HSE06 hybrid DFT run on rutile tin(IV) oxide, geometry: r2SCAN (remark: on the structure from r²SCAN) finished: high-frequency relative permittivity = 3.92 [measured: electronic permittivity 4 (rutile, directional average)]
r2SCANh run on orthorhombic CsPbBr3 in Pnma finished: high-frequency relative permittivity = 3.86